DFT (PBEsol) predicts that AgCuIn2TeS3 in Cm, monoclinic has a computed band gap of 0.00 eV.